formula & system & functional & remark & result \\
\hline
bare W(110) & inhibitor layer of phenylphosphonic acid (bound by PhPO3H2 → PC6H6O3* + ½ H2), 1.48 nm² cell & optB88-vdW//r²SCAN+rVV10 & r2SCAN+rVV10 missed its lab check on layers' densities and losses & areal density at saturation (limit: no sites left, or further molecules bound more than 2.0 eV less strongly than the first) 2.0 molecules per nm² \\
amorphous HfO$_{2}$ surface with an OH density of 6.7 nm⁻² & inhibitor layer of hexanethiol (bound by HexSH + OH* → C6H13S* + H2O), supercell area of 1.19 nm² & r²SCAN+rVV10 & this method missed its lab check on layers' densities and losses; one patch of a glass that a learned potential made; the full layer is unfavourable at 200 °C and 100 Pa & areal density at saturation (limit: no sites left, or further molecules bound more than 0.8 eV less strongly than the first) 4.2 molecules per nm² \\
methylated a-SiO$_{2}$ representing SiOCH, with surface densities of 2.8 nm⁻² for Si-CH$_{3}$ and 1.4 nm⁻² for OH & inhibitor layer of butylphosphonic acid (bound by BuPO3H2 + OH* → PC4H10O3* + H2O), supercell area of 1.45 nm² & HSE06-D3(BJ)//r²SCAN+rVV10 & r2SCAN+rVV10 missed its lab check on layers' densities and losses; another form might fill its gaps; one patch of a glass that a learned potential made; the slab may have a lower form & areal density at saturation (limit: no sites left, or further molecules bound more than 0.6 eV less strongly than the first) 0.7 molecules per nm² \\
bare Cu(111) & inhibitor layer of pentanenitrile (bound by BuCN → C5H8N* + ½ H2), 1.48 nm² cell & RPBE//r²SCAN+rVV10 & r2SCAN+rVV10 missed its lab check on layers' densities and losses; the full layer is unfavourable at 200 °C and 100 Pa; this layer may not form & areal density at saturation (limit: no sites left, or further molecules bound more than 0.5 eV less strongly than the first) 6.1 molecules per nm² \\
Si(100)-2×1:H, with a single H on every dimer atom & inhibitor layer of ethanol (bound by EtOH → C2H5O* + H*, opening a bond of the surface), supercell area of 1.18 nm² & rev-vdW-DF2//r²SCAN+rVV10 & r2SCAN+rVV10 missed its lab check on layers' densities and losses; this layer may not form & areal density at saturation (limit: no sites left, or further molecules bound more than 0.5 eV less strongly than the first) 3.4 molecules per nm² \\
amorphous Al$_{2}$O$_{3}$ surface with an OH density of 7.2 nm⁻² & inhibitor layer of aniline (bound by aniline + OH* → C6H6N* + H2O), supercell area of 1.11 nm² & HSE06-D3(BJ)//r²SCAN+rVV10 & r2SCAN+rVV10 missed its lab check on layers' densities and losses; one patch of a glass that a learned potential made; the full layer is unfavourable at 200 °C and 100 Pa; the slab has a lower form & areal density at saturation (limit: no sites left, or further molecules bound more than 0.6 eV less strongly than the first) 4.5 molecules per nm² \\
pristine TiN(100) & inhibitor layer of 1-hexyne (bound by BuCCH → C6H9* + ½ H2), supercell area of 1.78 nm² & RPBE//r²SCAN+rVV10 & r2SCAN+rVV10 missed its lab check on layers' densities and losses; its electronic state is in doubt; the full layer is unfavourable at 200 °C and 100 Pa & areal density at saturation (limit: no sites left, or further molecules bound more than 0.5 eV less strongly than the first) 5.0 molecules per nm² \\
bare Mo(110) & inhibitor layer of ethanol (bound by EtOH → C2H5O* + ½ H2), 1.54 nm² cell & optB88-vdW//r²SCAN+rVV10 & r2SCAN+rVV10 missed its lab check on layers' densities and losses & areal density at saturation (limit: no sites left, or further molecules bound more than 1.3 eV less strongly than the first) 5.9 molecules per nm² \\
a-Si$_{3}$N$_{4}$ (F: 4.3 nm⁻², NH: 4.3 nm⁻²) & inhibitor layer of butanethiol (bound by BuSH → C4H9S* + H*, opening a bond of the surface), supercell area of 1.16 nm² & r²SCAN+rVV10 & this method missed its lab check on layers' densities and losses; one patch of a glass that a learned potential made; sensitive to the site; the slab has a lower form; this layer may not form & areal density at saturation (limit: no sites left, or further molecules bound more than 1.1 eV less strongly than the first) 1.7 molecules per nm² \\
OH-covered Cu$_{2}$O(100) (5.6 bridging OH per nm²), a model for native Cu oxide & inhibitor layer of ethanol (bound by EtOH + OH* → C2H5O* + H2O), supercell area of 1.43 nm² & HSE06-D3(BJ)//r²SCAN+rVV10 & r2SCAN+rVV10 missed its lab check on layers' densities and losses & areal density at saturation (limit: no sites left, or further molecules bound more than 0.5 eV less strongly than the first) 5.6 molecules per nm² \\
wurtzite CoO(0001) with 5.7 bridging OH per nm² (a model of cobalt's native oxide) & inhibitor layer of acetic acid (bound by AcOH + OH* → C2H3O2* + H2O), 1.40 nm² cell & rev-vdW-DF2//r²SCAN+rVV10 & r2SCAN+rVV10 missed its lab check on layers' densities and losses; this method nearly closes the oxide's gap & areal density at saturation (limit: no sites left, or further molecules bound more than 1.0 eV less strongly than the first) 5.7 molecules per nm² \\
pristine Ru(0001) & inhibitor layer of acetic acid (bound by AcOH → C2H3O2* + ½ H2), supercell area of 1.57 nm² & r²SCAN+rVV10 & this method missed its lab check on layers' densities and losses & areal density at saturation (limit: no sites left, or further molecules bound more than 1.2 eV less strongly than the first) 7.6 molecules per nm² \\
hydroxylated m-ZrO$_{2}$(-111) slab carrying 4.5 bridging OH per nm² & inhibitor layer of 3-hexyne (bound by hexyne + H* → C6H11*), supercell area of 1.33 nm² & optB88-vdW//r²SCAN+rVV10 & r2SCAN+rVV10 missed its lab check on layers' densities and losses; sensitive to the site; this layer may not form & areal density at saturation (limit: no sites left, or further molecules bound more than 0.5 eV less strongly than the first) 3.0 molecules per nm² \\
amorphous MoO$_{3}$ with 4.1 × 10¹⁴ OH/cm² (model of Mo native oxide) & inhibitor layer of pyridine (bound by pyridine → C5H4N* + H*), supercell area of 1.46 nm² & r²SCAN+rVV10 & this method missed its lab check on layers' densities and losses; its electronic state is in doubt; not fully relaxed; one more molecule would fit; one patch of a glass that a learned potential made; sensitive to the site; some protons have moved; this layer may not form & areal density at saturation (limit: no sites left, or further molecules bound more than 1.0 eV less strongly than the first) 2.0 molecules per nm² \\
clean (001) surface of C54-type TiSi$_{2}$ & inhibitor layer of trimethoxy(propyl)silane (bound by Si(nPr)(OMe)3 → SiC5H13O2* + CH3O*), supercell area of 1.57 nm² & optB88-vdW//r²SCAN+rVV10 & r2SCAN+rVV10 missed its lab check on layers' densities and losses; sensitive to the site; the slab has a lower form & areal density at saturation (limit: no sites left, or further molecules bound more than 0.5 eV less strongly than the first) 1.3 molecules per nm² \\
pristine Co(0001) & inhibitor layer of acetylacetone (enol) (bound by Hacac → C5H7O2* + ½ H2), supercell area of 1.47 nm² & optB88-vdW//r²SCAN+rVV10 & r2SCAN+rVV10 missed its lab check on layers' densities and losses & areal density at saturation (limit: no sites left, or further molecules bound more than 0.9 eV less strongly than the first) 2.7 molecules per nm² \\
hydroxylated rutile SnO2(110), with 4.7 terminal OH and 4.7 bridging OH per nm² & inhibitor layer of (dimethylamino)trimethylsilane (bound by SiMe3(NMe2) + H* → SiC3H9* + C2H7N), supercell area of 1.29 nm² & r²SCAN+rVV10 & this method missed its lab check on layers' densities and losses; this layer may not form & areal density at saturation (limit: no sites left, or further molecules bound more than 0.5 eV less strongly than the first) 2.3 molecules per nm² \\
amorphous Ta$_{2}$O$_{5}$ surface with an OH density of 4.7 nm⁻² & inhibitor layer of butylphosphonic acid (bound by BuPO3H2 + OH* → PC4H10O3* + H2O), supercell area of 1.27 nm² & ωB97M-V//r²SCAN+rVV10 & r2SCAN+rVV10 missed its lab check on layers' densities and losses; one patch of a glass that a learned potential made; sensitive to the site; the slab has a lower form & areal density at saturation (limit: no sites left, or further molecules bound more than 1.2 eV less strongly than the first) 4.7 molecules per nm² \\
amorphous-like RuO$_{2}$ layer on Ru(0001) with 3.8 surface OH per nm² (modelling Ru's native oxide) & inhibitor layer of aniline (bound by aniline + OH* → C6H6N* + H2O), supercell area of 1.57 nm² & r²SCAN+rVV10 & this method missed its lab check on layers' densities and losses; one patch of a glass that a learned potential made; sensitive to the site & areal density at saturation (limit: no sites left, or further molecules bound more than 0.6 eV less strongly than the first) 3.8 molecules per nm² \\
AlN(0001) with 3/4 ML NH$_{2}$ and 1/4 ML NH$_{3}$ on the top-layer Al atoms & inhibitor layer of butylphosphonic acid (bound by BuPO3H2 → PC4H10O3* + H*), supercell area of 1.00 nm² & ωB97M-V//r²SCAN+rVV10 & r2SCAN+rVV10 missed its lab check on layers' densities and losses; the polar slab has an unscreened field; this layer may not form & areal density at saturation (limit: no sites left, or further molecules bound more than 0.5 eV less strongly than the first) 4.0 molecules per nm² \\